Computed values

Compound, Space group, Theory, Lowest ω_opt(Γ) (< 0 if imaginary) [1/cm]
Fe3 Ru1 Ta2, "P63/mmc, hexagonal", MACE-MPA-0 (machine-learned potential), 55.94
Cu1 Mg1 Zr4, "P4/mmm, tetragonal", PBEsol, 71.27
Hf1 Ir2 Sc1, "I4/mmm, tetragonal", PET-OMAD-S (machine-learned potential), 109.1
Ag1 Ca3 Pd2, "P4/mmm, tetragonal", PBEsol, 65.14
Al1 C2 Ru1 Zr4, "P-6m2, hexagonal", PBEsol, 61.57
Al2 Co3 Ga1, "P4/mmm, tetragonal", PBEsol, 152.6
Zn2Al3, P-3m1, PET-OMAD-S (machine-learned potential), 46.17
Co3Pt2Al, P4/mmm, EAM (force field), 62.88
Cu1 Sb1 Sn1, "F-43m, cubic", PBEsol, 91.86
VNbO4, Pbcn, PBEsol, 86.82
Co3 Fe2 Pd3, "P3m1, trigonal", EAM (force field), 38.81
In4GaAs2Sb3, I-4m2, PBEsol, 31.75